Computed values

Q: What does r²SCAN give for Sr2Ag2F7 (space group C2/m)?
A: The density of states effective mass for electrons is 16 mₑ, the CB effective density of states at room temperature is 1.6e+21 cm⁻³, the energy difference from the first conduction band to the next with the same spin is 2.61 eV, the hole effective mass is 11 mₑ, the hole DOS mass mdh is 11 mₑ and the effective DOS Nv (T = 300 K) is 8.9e+20 cm⁻³.

Task: estimate the r²SCAN result for CuAu8Ge2 (space group C2/m).
Answer: ħω_p (intraband, unscreened) 5.54 eV, lowest principal unscreened plasma frequency 5.19 eV, −Re(ε)/Im(ε) at a wavelength of 633 nm 0.67, solar absorptance at zero transmittance 29 %, luminous transmittance of a 10 nm thick film 24 % and width of the photon-energy range with hyperbolic dispersion 0.00 eV

Q: What does r²SCAN+rVV10 give for Ba2AuAs (space group Fm-3m)?
A: The me* is 0.17 mₑ.

Task: estimate the r²SCAN result for Pr2MoB2O9 (space group P-1).
Answer: n(Pr 5d) per atom summed over filled states 1.1, VBM-referenced center of mass of the occupied Pr 5d partial DOS -2.99 eV, n(Mo 4d) per atom summed over filled states 3.4, VBM-referenced center of mass of the occupied Mo 4d partial DOS -4.26 eV, n(B 2p) per atom summed over filled states 1.0 and VBM-referenced center of mass of the occupied B 2p partial DOS -4.28 eV

Q: What does r²SCAN give for CaPt2Au10 (space group Fmmm)?
A: The optical dielectric constant (real part, 633 nm) is -6.6 and the ε″(633 nm) is 18.

Task: estimate the r²SCAN result for La5Au4Zn (space group P4/mmm).
Answer: elastic stiffness C11 94.2 GPa, elastic stiffness C12 54.1 GPa, elastic stiffness C13 50.9 GPa, elastic stiffness C33 90.9 GPa, elastic stiffness C44 21.0 GPa and elastic stiffness C66 24.5 GPa

Task: estimate the HSE result for NiAuO2 (space group R-3m).
Answer: largest magnitude of the magnetisation integrated over one Ni-centred atomic sphere 1.41 μB and largest magnitude of the magnetisation integrated over one Au-centred atomic sphere 0.23 μB

Q: What does r²SCAN+rVV10 give for InZrTe2 (space group P-3m1)?
A: The free-carrier plasma frequency is 3.64 eV, the rms Fermi velocity ⟨v_F²⟩^(1/2) is 6.04 ×10⁵ m/s, the figure of merit ρ0λ is 23.1 ×10⁻¹⁶ Ω m², the minimum plasma frequency is 2.84 eV, the maximum plasma energy ħω_p is 3.98 eV and the resistivity–mean free path product along the best axis is 19.2 ×10⁻¹⁶ Ω m².